{"compound": "AlN5Sc4", "space_group": "R-3m", "method": "PET-OMat-S (machine-learned potential)", "elastic tensor component C44 [GPa]": 131.4, "ν (Hill average)": 0.216, "longitudinal wave velocity of the polycrystalline aggregate [km s⁻¹]": 9.566, "vt (polycrystal) [km s⁻¹]": 5.754, "Debye temperature derived from elastic moduli [K]": 854.1}